Q: What does PBEsol (partly with r2SCAN force constants) + T-matrix and Boltzmann transport give for Mo on In's site in bixbyite In2O3 [Ia-3] (C2-symmetric In site, charge +2, 1 unpaired electron, no free-carrier scattering) (remark: the same calculation in r2SCAN missed its lab check on dopants that give free carriers; the defect's scattering is probably a little low; leaves out scattering by the defect's spin or reorientation; the force constants are rough; sensitive to a small gap between the defect's levels)?
A: The critical defect concentration for a 10% drop in κ_L at 300 K is 7.8e+19 per cm³.

Task: estimate the r2SCAN + T-matrix and Boltzmann transport result for the H_O defect in α-alumina [#167] (defect charge -2, spin moment 1 μ_B, off-center H in a vacancy-interstitial-like configuration, scattering by free carriers excluded, direction-averaged) (remark: this method missed its lab check on dopants that give free carriers; the defect's scattering is probably a little low; leaves out scattering by the defect's spin or reorientation).
Answer: critical defect concentration for a 10% drop in κ_L at 300 K 1.5e+19 per cm³ and critical defect concentration for a 50% drop in κ_L at 300 K 2.2e+20 per cm³